First-principles data

C54 TiSi2 (Fddd), -3.6% biaxial strain in the (001) plane
functional: LDA
frequency of the lowest Γ-point optical mode (negative values denote imaginary frequencies): 201.8 1/cm